optPBE-vdW predicts that In2 Mg3 Pt2 (space group R-3m, no. 166) has a theoretical bandgap energy of 0.00 eV.
HSE06 predicts that Ga2 Se1 Te3 Zn1 (space group P1, no. 1) (P1 order with 42% unlike pairs) has a theoretical bandgap energy of 1.65 eV.
HSE06 gives As2 Cd1 Pb1 (space group Amm2, no. 38) a theoretical bandgap energy of 0.00 eV.
LAK gives Ag2 S1 Se3 Si1 Zn1 (space group Cm, no. 8) (-1.2% biaxial strain in the (001) plane) a theoretical bandgap energy of 1.73 eV.